Task: estimate the EAM (force field) result for CoAg$_{2}$Cu (010) [C2/m] (4.0 Å film).
Answer: specific surface energy 1.38 J/m2

Task: estimate the DFT-r2SCAN result for NaGaF$_{4}$ [Cmcm].
Answer: electron effective mass 0.55 m_0

Q: What does optB88-vdW give for Ta$_{3}$Nb$_{2}$Si$_{2}$C$_{3}$ [Imm2]?
A: The atomic volume is 13.6 Å^3/atom.

Q: What does PBE+D3 give for ordered In$_{0.25}$Ga$_{0.75}$Se [Cm]?
A: The theoretical minimum direct energy gap is 0.529 eV.

Q: What does DFT-PBEsol give for ordered GaP$_{0.5}$Sb$_{0.5}$ [P3m1]?
A: The DOS within ~0.4 eV of E$_{F}$ is 0.087 states/eV per atom.

Task: estimate the DFT-PBE result for kieserite-type ZnH$_{2}$SeO$_{5}$.
Answer: ΔE$_{f}$ -0.97 eV/atom
As measured, it has a formation enthalpy of -993 kJ/mol.

Task: estimate the DFT (LDA) result for a neutral V$_\text{Co}$ center in Fe$_{3}$Co$_{2}$Ni [P4/mmm] (24-atom cell, from the pure elements).
Answer: formation enthalpy 1.56 eV

Q: What does DFT-PBEsol give for the (100) surface of D022 NbAl3 [I4/mmm] (3.8 Å film)?
A: The DOS within ~0.2 eV of E$_{F}$ is 0.986 states/eV per atom.